{"formula": "Ba3Nb2O9Y", "sg": "P-3m1", "case": "neutral missing barium atom (V_Ba) (site 2 of 2), 30-atom cell", "xc": "r²SCAN", "average outward breathing displacement of the defect's nearest neighbours [Å]": 0.051, "largest atomic shift in the host crystal [Å]": 0.112}
{"formula": "Co2PdNi4", "sg": "R-3m", "case": "(11-20) surface, 5.0 Å film", "xc": "r2SCAN+rVV10", "vacuum work function [eV]": 4.45}
{"formula": "Cd3Hg2S3Se2", "sg": "C2", "xc": "PBEsol", "atomic volume [Å^3/atom]": 26.3}
{"formula": "Pb8Se3Te5", "sg": "P-4m2", "case": "neutral Te vacancy (site 4 of 4), 32-atom cell", "xc": "HSE06", "remark": "doubtful", "total spin magnetic moment of the cell [Bohr magnetons]": 0.250, "largest local spin magnetic moment μ_spin [Bohr magnetons]": 0.050}
{"formula": "MoRhTi3", "sg": "Cmcm", "xc": "vdW-DF-C09", "electronic density of states near the Fermi level (within about 0.2 eV) [states/eV per atom]": 0.975}
{"formula": "AlBTa", "sg": "Cmcm", "xc": "PBEsol", "atomic volume [Å^3/atom]": 12.4}
{"formula": "FeMgSc2", "sg": "P4/mmm", "xc": "HSE06", "remark": "doubtful", "average Fermi velocity [10⁵ m/s]": 3.847}
{"formula": "CdMg2Se5Zn2", "sg": "Imm2", "case": "(1 0 0) face, 8.2 Å film", "xc": "HSE06", "computed band gap [eV]": 3.04}
{"formula": "Ge8S3Te5", "sg": "Pm", "case": "Sb substituting for Te (site 1 of 5), 1 in 10", "xc": "vdW-DF-cx", "computed energy gap between occupied and unoccupied states [eV]": 0.000}
{"formula": "RuIr4Co3", "sg": "P4/mmm", "case": "(110) surface, 5.6 Å film", "xc": "r²SCAN", "remark": "doubtful", "electronic density of states near the Fermi level (within about 0.2 eV) [states/eV per atom]": 0.995, "DOS spin polarization near EF [%]": -21.82, "largest local spin magnetic moment μ_spin [Bohr magnetons]": 2.158}
{"formula": "Zr4Ru7Si6", "sg": "Im-3m", "case": "neutral Si-on-Ru antisite (12-fold site), 34-atom cell", "xc": "N12", "electronic density of states near the Fermi level (within about 0.4 eV) [states/eV per atom]": 0.535}
{"formula": "L12 MnNi3", "case": "molybdenum on the manganese site (Mo_Mn), 1 in 8", "xc": "optPBE-vdW", "electronic density of states near the Fermi level (within about 0.4 eV) [states/eV per atom]": 1.054, "DOS spin polarization near EF [%]": 13.00, "total spin magnetic moment of the cell [Bohr magnetons]": 32.05, "largest local spin magnetic moment μ_spin [Bohr magnetons]": 3.277}